Computed values

Q: What does HSE06 give for the (110) surface of Co2Pt2NiAl in P4mm (3.8 Å thin film)?
A: The work function φ is 4.80 eV.

Task: estimate the SOGGA result for the (110) surface of Mg5PdCu4 in P4/mmm (8.8 Å thin film).
Answer: work function φ 3.85 eV

Q: What does r²SCAN give for the (010) surface of VNiGe in P21/m (8.1 Å thin film)?
A: The work function φ is 4.66 eV.

Q: What does r²SCAN give for the (010) surface of AgCu5 in Amm2 (3.9 Å thin film)?
A: The work function φ is 4.41 eV.

Task: estimate the r2SCAN+D3(BJ) result for the (001) surface of Ti4C2O in C2/m (9.2 Å thin film).
Answer: work function φ 4.49 eV

Task: estimate the r²SCAN result for a (100) film of Y2Mo2Ge2C (about 9 Å thick (on the ordered crystal's own axes), with W for the outermost Mo).
Answer: work function φ 3.60 eV

Q: What does BLYP give for the (010) surface of VMoO5 in Cm (5.6 Å film)?
A: The work function φ is 5.14 eV.

Q: What does PBEsol give for a (100)-oriented film of BaPdGe3 (about 9 Å thick, with rhodium in place of the outermost palladium)?
A: The work function φ is 3.72 eV.

Q: What does r²SCAN give for the (110) surface of Pt4Pd5Zn in Pmmm (9.0 Å thin film)?
A: The work function φ is 5.33 eV.

Task: estimate the vdW-DF-C09 result for the (010) surface of Mg5VRh6 in Cmmm (6.5 Å thin film).
Answer: work function φ 3.92 eV

Task: estimate the SG4 result for the (110) surface of ZrTi2V2N5 in I4/mmm (8.5 Å film).
Answer: work function φ 2.78 eV

Q: What does r2SCAN+rVV10 give for the (001) surface of WRu2 in I41/amd (11.7 Å thin film)?
A: The work function φ is 5.04 eV.

Task: estimate the r²SCAN result for the (11-20) surface of V2IrC in R3m (8.5 Å thin film).
Answer: work function φ 4.19 eV

Q: What does r²SCAN give for the (110) surface of CoSn4 in I41/acd (6.5 Å thin film) (remark: doubtful)?
A: The work function φ is 4.49 eV.

Task: estimate the r2SCAN+rVV10 result for the (110) surface of VMo in Pm-3m (10.7 Å thin film).
Answer: work function φ 4.74 eV

Q: What does HSE06 give for the (100) surface of Hf2Zn in I4/mmm (6.4 Å thin film)?
A: The work function φ is 3.96 eV.

Q: What does r2SCAN+D3(BJ)+SOC give for the (11-20) surface of SrCuGe in P-6m2 (12.5 Å thin film)?
A: The work function φ is 3.51 eV.

Q: What does HSE06 give for the (001) surface of Ti2BN in Cmcm (4.5 Å film)?
A: The work function φ is 3.47 eV.

Q: What does LDA give for the (110) surface of BaCaZn in P4/nmm (10.9 Å thin film)?
A: The work function φ is 1.44 eV.

Task: estimate the r²SCAN result for the (100) surface of V4Co5 in I4/mmm (7.6 Å thin film).
Answer: work function φ 4.04 eV

Q: What does HSE06 give for the (11-20) surface of TiPd4Al3 in R-3m (6.5 Å thin film)?
A: The work function φ is 4.62 eV.

Q: What does HISS give for a (010)-oriented film of Mn5Fe (approximately 11 Å thick) (remark: doubtful: the run may have ended in a false, metastable or unconverged electronic or spin state)?
A: The work function φ is 3.29 eV.

Task: estimate the PBEsol result for the (001) surface of ScZrBi in P4/nmm (7.9 Å thin film).
Answer: work function φ 2.95 eV

Q: What does r²SCAN give for the (0001) surface of Ta3W in R-3m (3.8 Å thin film)?
A: The work function φ is 3.79 eV.

Task: estimate the r²SCAN result for the (100) surface of Nb2O3 in C2/c (8.2 Å thin film).
Answer: work function φ 4.17 eV

Task: estimate the HSE06 result for the (010) surface of Sr3Pd2Sn3 in C2/m (11.7 Å thin film).
Answer: work function φ 3.64 eV

Task: estimate the PBEsol result for the (001) surface of MoRh2 in Pnma (16.4 Å thin film).
Answer: work function φ 4.36 eV

Task: estimate the PBEsol result for the (10-10) surface of BaIr in P63/mmc (11.3 Å thin film) (remark: doubtful: the cells may differ in a second way, such as a distortion that only some of them made, so their differences needn't come from the stated change).
Answer: work function φ 2.93 eV

Task: estimate the PBEsol result for the (110) surface of Li2PtAl in F-43m (12.7 Å thin film).
Answer: work function φ 3.95 eV

Task: estimate the HSE06 result for the (100) surface of MoNi4 in I4/m (11.3 Å thin film).
Answer: work function φ 4.72 eV

Task: estimate the HSE06 result for the (001) surface of Sc3SeS2 in Immm (16.7 Å thin film).
Answer: work function φ 2.89 eV

Q: What does HSE06 give for the (110) surface of V4CrMn in P4/mmm (4.1 Å thin film)?
A: The work function φ is 4.60 eV.